Calculated properties

Within GGA-PBE, In₂GeSiO₇ (Cm) ((010) in-plane biaxial strain of +1.2%) (remark: doubtful) is found to have a hole mass (harmonic mean over directions) of 2.696 m_e.
Within PET-OMat-S+D3(BJ) (machine-learned potential), AlIrRuTi (P4mm) (under an applied pressure of 6 GPa) is found to have a volume of 13.4 Å³/atom.
ordered Ge₀.₆Si₀.₄ (R3m) ((100) in-plane biaxial strain of +3%) was studied in GFN1-xTB (tight binding), where its volume equals 24.3 Å³/atom.
Pb₆SSe₂Te₃ (C2) was studied in PET-OMAD-S (machine-learned potential), where its energy of formation equals -0.44 eV/atom.
SnCs₂BrI₅ (I4mm) was studied in GGA-PBE, where its volume equals 47.3 Å³/atom.
Co₂ReMoP₂ (Pmn2₁) was studied in rSCAN (remark: doubtful: it includes the strain energy of another functional's geometry), where its energy of formation equals -0.45 eV/atom.
6H-SiC (P63mc) (started as P63mc) was studied in GLLB-SC, where its calculated smallest direct gap equals 4.442 eV. When SiC (cubic, F-43m) is measured, the smallest direct gap is 6.0 eV (300 K).
AlB3N2P2 (P3m1) was studied in GFN1-xTB (tight binding), where its volume equals 10.8 Å³/atom.